Computed values

PBEsol run on Al₅Ga₃P₄As₄ in P1, No. 1, -3% uniaxial deformation along [100] finished: density of states within about 0.4 eV of the Fermi level = 0.284 states/eV per atom, energy relative to the unstrained cell = 3.233 meV/atom, uniaxial stress, positive in tension = -2.267 GPa
r2SCAN run on MgZrIrCo in P-43m finished: density of states within about 0.4 eV of the Fermi level = 0.445 states/eV per atom, spin polarisation near the Fermi level = -23.09 %, largest spin moment on one atom = 1.318 μB